First-principles data

When cubic SnCu3(111) in Pm-3m, no. 221 (4.4 Å slab) is calculated with PBEsol, the workfunction is 4.6 eV.
We ran r²SCAN+SOC on a neutral aluminum-on-ruthenium antisite in rhombohedral Al4Pd2RuLa in R-3m, no. 166 (supercell of 32 atoms) and found that its electronic density of states near the Fermi level (within about 0.4 eV) is 0.417 states/eV per atom.
When monoclinic ZnCu5Au4 in C2/m, no. 12 is calculated with PET-OMat-S (machine-learned potential), the E_form is -0.1 eV per atom.
When MgNiIn5 in P4/mmm is calculated with HSE06, the electronic density of states near the Fermi level (within about 0.4 eV) is 0.351 states/eV per atom.
We ran HSE06 on a phosphorus-on-sulfur substitution (site 3 of 3) in orthorhombic Pb6S5Se in Pmmm, no. 47 (1 of 10 replaced) and found that its theoretical largest Eg near the Fermi energy is 0.480 eV and its theoretical energy separation between the highest filled and lowest empty states is 0.000 eV.
When orthorhombic Si2Te in Cmcm, no. 63 is calculated with LDA, the electronic density of states near the Fermi level (within about 0.2 eV) is 0.166 states/eV per atom.
We ran PBEsol on a niobium-on-copper substitution in theta-CuAl2 in I4/mcm, no. 140 (with 6.25% niobium) and found that its electronic density of states near the Fermi level (within about 0.4 eV) is 0.373 states/eV per atom.
When a copper-on-germanium substitution in orthorhombic Cd2GeAs4 in Pnma, no. 62 (1 of 4 replaced) is calculated with r²SCAN+rVV10, the theoretical largest Eg near the Fermi energy is 0.316 eV and the theoretical energy separation between the highest filled and lowest empty states is 0.000 eV.
When the (110) surface of V3SiC in Cmcm (11.5 Å film) is calculated with HISS, the workfunction is 3.6 eV.
We ran r²SCAN+SOC on a hafnium-on-molybdenum substitution in A15 SnMo3 in Pm-3n, no. 223 (1 of 24 replaced) and found that its substitutional energy is -0.7 eV.
When a 2D sheet of monoclinic ZrHf2Se6 in C2/m, no. 12 (1-layer-thick film) is calculated with HSE06@PBE, the electron affinity (EA) is 4.6 eV.
When tetragonal RhMnBaP2 in I-4m2, no. 119 is calculated with PBEsol, the average volume per atom is 19 Å3/atom.
We ran r²SCAN+SOC on orthorhombic Pt2GeSn(100) in Pmmn, no. 59 (4.0 Å slab) (remark: doubtful: it includes the strain energy of another functional's geometry) and found that its surface formation energy is 0.9 J/m².
When tetragonal Au2Ba(110) in I41/amd, no. 141 (7.8 Å slab) is calculated with PBEsol (remark: doubtful: the k-mesh, or the interpolation on it, may be too coarse), the electronic density of states near the Fermi level (within about 0.2 eV) is 0.327 states/eV per atom.
We ran r²SCAN+rVV10 on neutral hydrogen in an interstitial position in orthorhombic BeRbF3 in P212121, no. 19 (supercell of 40 atoms) and found that its theoretical largest Eg near the Fermi energy is 4.521 eV and its theoretical energy separation between the highest filled and lowest empty states is 4.521 eV.
We ran PBEsol+DMFT on the (101) surface of TiAu4 in I4/m (6.7 Å film) and found that its largest long-lived d-shell local moment in the paramagnetic state is 0.455 Bohr magnetons, its largest instantaneous d-electron local moment is 1.705 Bohr magnetons and its m*/m_band is 1.306.